DFT results

According to B3LYP, AlCuHgSe3 (Cm) has a calculated lowest direct bandgap of 1.247 eV.

According to MACE-MPA-0 (machine-learned potential), Co2Cu3Mo3 (P-62m) has a K_0 of 168 GPa.

At the PET-OMat-S (machine-learned potential) level, Au4TeSeS6 (P1) (remark: doubtful: it relaxed to a cell whose proportions differ from the given one's by over 8%) shows a Hill-averaged shear modulus G_H of 6.82 GPa, a Hill Young's modulus E_H of 16.66 GPa, a Hill-averaged Poisson ratio of 0.223, a v_L (polycrystal) of 1.788 km s⁻¹, a v_t (polycrystal) of 1.068 km s⁻¹ and a Debye temperature (elastic) of 116.6 K.

At the PBEsol+DMFT level, La2Pd9Sr (R-3m) (at a pressure of 8 GPa) shows a maximum long-time d-shell magnetic moment in the paramagnetic phase of 0.019 μB, a maximum instantaneous local moment of a d shell of 0.703 μB and an effective mass enhancement of 1.017.

According to PET-MAD-S 1.6 (machine-learned potential), CsMgBiBr6 (P-31c) has a minimum optical phonon frequency ω_min at the Γ point (imaginary modes negative) of 17.68 cm^-1.

According to HSE06, Hf6N2TiZr (P4/mmm) has a mean atomic volume of 18.0 Å³ per atom.

At the TPSS level, Ca2CsKP2 (P4mm) shows an absorption edge at α = 10 μm⁻¹ of 2.368 eV, a power reflection coefficient at 589 nm of 27.06 %, a 589 nm refractive index of 3.163, an optical constant k at λ = 589 nm of 0.122, a 193 nm refractive index of 1.163 and an optical constant k at λ = 193 nm of 0.930.

According to PBEsol, Nb3Ta5 (P4/mmm) (-0.75% equibiaxial strain in (001)) has a density of states within about 0.2 eV of the Fermi energy of 1.413 states/eV per atom and a mean biaxial stress (tension positive) of -1.734 GPa.

According to GW (G₀W₀@PBEsol), Br6Cs2HgPd (I4/mmm) (-1% uniaxial strain parallel to [100]) has a calculated lowest direct bandgap of 2.231 eV.

According to r²SCAN, PSi2Te3Y6 (C2/m) (+2% equibiaxial strain in (001)) has a maximum distance from Si to its first-shell neighbors of 2.923 Å and an ε_zz (z normal to the (001) plane) of -1.427 %.

In experiments on unstrained SiC (6H, P63mc), the hole mass is 1 m_e (single overall value). At the GFN1-xTB (tight binding) level, moissanite-6H (silicon carbide) (sheared by +1.5% between the [1-100] and [11-20] axes) shows a harmonic mean of the directional hole effective masses of 1.043 m_e, an energy difference ΔE with respect to the unstrained lattice of 1.085 meV/atom and a σ_shear of 2.053 GPa.

According to r²SCAN, Ag5PdAl (P1) (at 16 GPa) has a mean atomic volume of 14.9 Å³ per atom.